Computed values

Compound	Symmetry	Theory	Shear modulus [GPa]	Elastic modulus (E) [GPa]
MnCr2Mo3B4	Pm	r2SCAN	194	468
Magnéli phase V8O15	-	r2SCAN	96	249
delafossite silver indium oxide	-	r2SCAN	32	88
In3RbO5	Pnma	r2SCAN	35	93
Al8Fe4Zr	I4/mmm	r2SCAN	95	229
Cd2SeS	I-42d	r2SCAN+rVV10	15	42
HgY4Te3	R-3m	r2SCAN+rVV10	29	76
Rb2NaBiF6	Fm-3m	r2SCAN	19	50
Mg3V4P6O24	P-1	r2SCAN+U	69	177
ordered In0.125Ga0.875N	Cm	r2SCAN+rVV10	102	259
Cd4RbAs3	R-3m	r2SCAN+rVV10	22	56
Fe7Sc3B2	R-3m	r2SCAN	89	222
RuNiDy2O6	P21/c	r2SCAN	79	208
ZnHg2S3	Cc	r2SCAN+rVV10	19	52
ZnMg2Sc2	I4/mmm	r2SCAN+rVV10	33	82
Zn2CoTa2O8	C2/c	r2SCAN	55	146